When a substitutional cadmium impurity at the titanium site in orthorhombic BaTiO3 [Amm2, orthorhombic] (1 in 8) is calculated with HSEsol (remark: doubtful: the moment doesn't fit the electron count, so bands are partly filled on this k-mesh), the calculated widest gap in the density of states around EF is 3.204 eV, the calculated gap between the highest occupied and lowest unoccupied levels is 0.000 eV, the total spin magnetic moment of the cell is 1.5 μB and the largest local magnetic moment (spin contribution) is 0.117 μB. Measurements on BaTiO3 (P4mm) find a band gap of 3.3 eV (n-type).